Simulation summary

## SiO₂(101) (α-cristobalite, 4.9 single silanols/nm²), band of the bend of OH bonded to Hf and Si (the lower in wavenumber of 2 such; one mode per cell) at the reacting site before the step Hf-O-H* + GaMe3 → Hf-O-GaMe2* + CH4 (earlier: HfCl4 binds at O-H and loses Cl as HCl, then H2O replaces the grafted group's Cl with OH, releasing HCl (three times)), lateral cell size 1.6 nm²
PBEsol results
remark: such values missed their lab check in r2SCAN+rVV10; less sure, as it couples to atoms that were held
harmonic wavenumber: 546 cm-1